Calculated properties

Q: What does HSE06-D3//r2SCAN+rVV10 give for GaMe3 adsorbed on amorphous HfO2 with 6.7 OH per nm² (coverage 0.84 × 10¹⁴ cm⁻², molecular state) (remark: not checked against measurements; one small patch, and a learned potential made the glass)?
A: The E_slab+ads − E_slab − E_ads,free is -1.23 eV.

Q: What does DFT-r2SCAN give for Co replacing Ru at the coherent twin interface with (111) twin plane in cubic Ru (Fm3̄m) (remark: this method missed its lab check)?
A: The change in fault energy per 1% of sites, estimated for a dilute random solid solution is 0.7 mJ/m².

Q: What does HSE06 on r2SCAN geometries give for an O atom (bonded to 2 In and 2 Zn; 3.29 Å from the defect) at interstitial H (charge +1; as a hydroxyl; nearest metals Zn at 2.4 Å, Zn at 2.4 Å, In at 2.6 Å, Zn at 2.8 Å and Zn at 2.9 Å) in amorphous multicomponent oxide with In, Ga and Zn cations in a mole ratio of 3:1:1 (remark: such values missed their lab check; a learned potential made the glass)?
A: The ¹⁷O quadrupolar coupling constant C_Q is -1.71 MHz.

Q: What does ωB97M-V//ωB97X-D3(BJ) give for the gas-phase dissociative electron attachment e⁻ + AlMe3(SMe2) → AlMe2(SMe2) + CH3⁻ (remark: not checked against measurements)?
A: The thermochemical threshold E_th(0 K) is 3.69 eV.

Task: estimate the DFT-PBEsol result for Co_5 cluster on the clean Ti-terminated TiN(111) surface (lowest-energy 3D or upright configuration) (remark: the slab's magnetism may be an artefact).
Answer: shortest Co-Co distance in the cluster 2.25 angstrom, nearest-neighbor distance to a surface Ti atom 2.32 angstrom, Σq_Bader over the cluster atoms -2.40 e, sum of the Hirshfeld spin moments of the cluster atoms 6.1 μ_B and adhesion energy of the cluster to the support, without cluster relaxation energy (positive = attractive) 11.78 eV

Q: What does HSE06 ΔSCF on r2SCAN+rVV10 geometries give for a surface Ge atom (bonded to 3 Ge, and to Al of the adsorbate; 0.3 Å below the adsorbate-free surface's top heavy atom) beside reacted AlMe3 (split into C2H6Al (on Ge) and CH3 (on Ge)) on bare (100)-oriented germanium surface with asymmetric dimers in a primitive (2×2) pattern (adsorbed at a surface density of 0.78 × 10¹⁴ per cm²) (remark: its lab check passed, but had no case like this; a 3p hole stands in for the 3d one; other products may be lower)?
A: The germanium 3d5/2 ionisation energy referred to the adsorbate-free surface's vacuum level after calibration against a single measured line is 33.65 eV and the Ge 3d5/2 binding energy shift relative to the substrate peak is -0.17 eV.

Task: estimate the DD-r2SCAN result for Mo on Zr's site in monoclinic ZrO2 (P21/c) (net spin 0 μB at charge +2 and 1 μB at charge +1).
Answer: ΔQ (+2/+1) 1.61 amu^½ Å and largest atom displacement on changing charge state, +2/+1 0.15 angstrom

Q: What does ωB97M-V/C-PCM//B3LYP-D4 give for the aqueous cleavage of the Si-O bond of Si(OSiH3)2(OH)-OSiH3 (a cluster model of SiO2) by H3PO4 with H3O⁺ (3 further explicit waters, etchant at 1 mol/L, its parts already together, an alternative to the lowest path found, associative path) (remark: this method missed its lab check)?
A: The free energy of activation ΔG_act (25 °C, max. rise from reactants or any prior minimum) is 70.6 kJ/mol.

Task: estimate the r2SCAN+rVV10 result for H2 adsorbed on amorphous SiO₂ with 4.1 OH nm⁻² after the reaction O-H* + WF₆ → O-WF₅* + HF (A = 1.45 nm² per cell) (remark: one patch of a glass that a learned potential made; the reference surface relaxed to a lower form; the slab has a lower form).
Answer: shift in the slab cell's dipole moment caused by adsorption (positive end towards vacuum counted as positive) -0.02 e Å, zero-point correction to the adsorption energy, ΔE_ZPE 0.05 eV and ΔS_ads^harm at 250 °C, 1 bar -68 J/(mol K)

Q: What does r2SCAN+rVV10 give for AlCl₃ adsorbed on the clean p(2×2) Si₀.₅Ge₀.₅(100) surface with buckled dimers (coverage 0.82 × 10¹⁴ cm⁻², molecular state) (remark: this method missed its lab check; one random arrangement of the alloy; counts from the monomer, though the vapour can be largely dimers)?
A: The E_slab+ads − E_slab − E_ads,free is -2.03 eV.

Q: What does transition-state theory on HSE06-D3(BJ)//r2SCAN+rVV10 give for the reaction Ru(tmm)(CO)3 → Ru(tmm)(CO)2* + CO (Ru(tmm)(CO)3 = tricarbonyl(trimethylenemethane)ruthenium) at a full inhibitor layer of (dimethylamino)trimethylsilane (bound by SiMe3(NMe2) + H* → SiC3H9* + C2H7N; 2.5 per nm²) on a-Si₂N₂O (NH₂: 1.7 nm⁻², OH: 3.4 nm⁻², NH: 3.4 nm⁻²) (1.18 nm² supercell, gas pressure 10 Pa) (remark: not checked against measurements; a spectator ligand has slipped on or left its metal; from a constrained structure, not a true saddle; its edge-sharing tetrahedra may be unusually reactive; one patch of a glass that a learned potential made; the slab has a lower form; with estimated vibrations)?
A: The Arrhenius activation energy of the reaction from the adsorbed state at 250 °C is 2.75 eV, the log10 of the first-order rate constant for reaction of the adsorbed species, in s⁻¹, at 250 °C is -12.8, the log10 of the backward rate constant (s⁻¹) at 250 °C is 10.6 and the log10 of the reactive sticking probability at 250 °C is -26.9.

Task: estimate the DFT-HSE06 result for tetragonal P42/nmc HfO₂ with Ca and Mo substituting 6.25% and 6.25% of the cations, respectively (fully relaxed, single Hf₂₈Ca₂Mo₂O₆₄ SQS) (remark: the same calculation in r2SCAN+rVV10 missed its lab check; the tetragonal cell is distorted, and is tetragonal only on average; the cell is held, and may deform if free).
Answer: mean static relative permittivity at constant strain 29.4, ε_min^S (static, smallest principal value) 22.8, middle eigenvalue of the static dielectric tensor at fixed strain 29.6 and highest principal component of the static clamped-strain permittivity 35.9

Task: estimate the scalar-relativistic MP2 result for an isolated neutral Kr–Ba atom pair (classical trajectories on the repulsive branch of the lowest potential curve found, at the stated c.m. energy) (remark: not checked against measurements).
Answer: momentum-transfer cross section at 100 eV 6.11 Å², momentum-transfer cross section at 300 eV 3.60 Å², momentum-transfer cross section at 1000 eV 1.88 Å² and momentum-transfer cross section at 3000 eV 0.985 Å²

Task: estimate the r2SCAN-D4//ωB97X-D3(BJ) result for dissociative electron ionisation of an isolated ScFCl₂ molecule into ScCl₂⁺, atomic fluorine and 2 outgoing electrons (remark: not checked against measurements).
Answer: thermochemical threshold E_th(0 K) 13.78 eV

Q: What does DFT-PBEsol give for randomly placed Si atoms on Rh sites in RhSi (Pnma) (12.0 per 100 lattice sites, or 24% of the Rh sites) (remark: a cell changed shape, which a film might not allow)?
A: The typical Rh–Rh nearest-neighbor distance is 2.83 angstrom, the typical nearest-neighbor distance from Rh to Si is 2.36 angstrom and the typical Si–Si nearest-neighbor distance is 2.48 angstrom.

Q: What does HSE06 on r2SCAN geometries give for an O atom (bonded to 1 In and 2 Ga; 3.52 Å from the defect) at an O vacancy holding one H (charge +1; as H on metal; the missing O was bonded to 2 In and 1 Ga; nearest metals Ga at 1.9 Å, In at 2.4 Å, In at 2.9 Å, Zn at 3.3 Å and Zn at 4.0 Å) in amorphous InGaZnO₄ with a low mass density of 4.75 g cm⁻³ (remark: such values missed their lab check; a learned potential made the glass)?
A: The ¹⁷O quadrupolar coupling constant C_Q is 5.31 MHz.